DFT results

When a (001)-oriented surface of scandium chromium oxide ScCrO3 (Pnma) (2 O termination above O, from the bulk band edges) is calculated with HSE, the ionization potential is 6.44 eV.
We ran r2SCAN with HSE06 band edges on F_O in ABW-type RbAlSiO4 (4a site at (0.01, 0.41, 0.52)) and found that its zero phonon line (hole capture at charge 0) is 5.12 eV, its relaxation energy (hole capture at charge 0) is 3.25 eV, its mean phonon energy (hole capture at charge 0) is 51 meV, its lower bound on the Huang Rhys factor (hole capture at charge 0) is 63.4, its classical barrier to nonradiative capture (hole capture at charge 0) is 0.27 eV and its emission peak if radiative (hole capture at charge 0) is 1.87 eV.
When V_O^0 in hafnium titanium oxide HfTiO4 (I4_1/a) (O-rich regime) is calculated with r²SCAN, the unrelaxed formation energy is 6.26 eV and the change of net moment is 0.0 μB.
When the hafnium vanadium oxide HfV2O7 (Pa-3) is calculated with r²SCAN, the nearest neighbours (V–O) is 1.68 Å and the nearest neighbours (Hf–O) is 2.06 Å.